Simulation summary

We ran r2SCAN+rVV10 on a free-standing (111) film of 5 cation layers cut from polar orthorhombic (Pca21) ZrO2 (polar axis c, at +1.5% biaxial strain, bare) (remark: not checked against measurements; includes the effect of the field from its faces' net charge) and found that its surface excess energy per unit area, averaged over both sides and referenced to the equally strained crystal is 1.610 J m⁻² and its total energy minus that of the strain-free bulk P21/c structure is 524.9 meV per cation. We ran one-shot HSE06 on r2SCAN+rVV10 orbitals and geometries on a free-standing (001) film of 6 cation layers cut from polar orthorhombic (Pca21) Hf0.5Zr0.5O2 (polar axis c, Hf and Zr in alternate planes, with 4 H2O taken up on each face per 26 Å² cell, faces named by its polarization as cut) (remark: not checked against measurements; the film left that phase as it relaxed, and what it became depends on the search) and found that its slab energy in excess of the bulk crystal and free H₂O at 0 K, divided by the total area of both surfaces is -0.798 J m⁻² and its E_form from bulk monoclinic P21/c and free molecular H₂O at 0 K is -152.9 meV per cation. When a freestanding HfO₂ membrane with (112) faces and 7 cation layers, derived from the tetragonal P42/nmc polymorph (indices defined for lattice constants 3.6, 3.6, 5.2 Å, nothing adsorbed) is calculated with r2SCAN on r2SCAN+rVV10 geometries (remark: not checked against measurements; the film left that phase as it relaxed, and what it became depends on the search), the surface excess energy per unit area relative to the parent crystal, averaged over both sides is 1.686 J m⁻², the ΔE_tot w.r.t. the bulk P21/c phase is 694.1 meV per cation and the magnitude of the vacuum potential step across the slab is 0.18 eV.